Simulation summary

## Si, substitutional Ag atom, charge -1, spin 1, about C3v symmetry, nucleus: Si with 4 Si at 2.35 to 2.36 Å, 3.85 Å from the atom with the most spin, mean of 6 alike
DD-PBE0 on HSE06 geometries results
remark: the ground state is unsure
∫(ρ↑ − ρ↓) dV over the atom's Voronoi cell: 0.038 electrons

## alpha-quartz SiO2 in #154, C–C complex (C_O–C_O), charge +1, spin 1/2, about C1 symmetry, nucleus: Si with 2 O at 1.57 Å and 2 C at 1.82 to 1.87 Å, 1.87 Å from the atom with the most spin
hybrid DFT (HSE06) results
remark: this charge is never the stable one
∫(ρ↑ − ρ↓) dV over the atom's Voronoi cell: 0.216 electrons
s-orbital spin population in the atom's PAW sphere: 0.001 electrons
atomic p spin population ρ_p (PAW sphere): 0.100 electrons
N_d↑ − N_d↓ in the atom's PAW sphere: 0.034 electrons

## 3C-SiC in #216, O–vacancy complex (O_C–V_Si), 3C polytype, charge +1, spin 3/2, about C3v symmetry, nucleus: Si with 4 C at 1.85 to 1.89 Å, 1.85 Å from the atom with the most spin, mean of 3 alike
DD-PBE0 on HSE06 geometries results
remark: a state with opposed spins is lower; not HSE06's ground state
∫(ρ↑ − ρ↓) dV over the atom's Voronoi cell: 0.011 electrons

## monoclinic HfO2, C–N complex (C_O–N_O), charge +2, spin 1/2, on the O site with 3 Hf at a mean 2.08 Å and the O site with 3 Hf at a mean 2.08 Å, about C1 symmetry, nucleus: Hf with 6 O at 2.03 to 2.25 Å and 1 C at 2.38 Å, 2.38 Å from the atom with the most spin
r²SCAN on HSE06 geometries results
∫(ρ↑ − ρ↓) dV over the atom's Voronoi cell: 0.047 electrons

## β-Si3N4 in P63/m, interstitial H, charge 0, spin 1/2, about C3h symmetry, nucleus: Si with 4 N at 1.73 to 1.74 Å, 3.96 Å from the atom with the most spin, mean of 6 alike
r²SCAN on HSE06 geometries results
remark: this charge is never the stable one
∫(ρ↑ − ρ↓) dV over the atom's Voronoi cell: 0.000 electrons

## ZrSiO4 in I41/amd, vacancy of Zr, charge +1, spin 1/2, about C1 symmetry, nucleus: Si with 4 O at 1.62 to 1.63 Å, 3.47 Å from the atom with the most spin
PBEsol on HSE06 geometries results
remark: the state is in doubt
∫(ρ↑ − ρ↓) dV over the atom's Voronoi cell: 0.000 electrons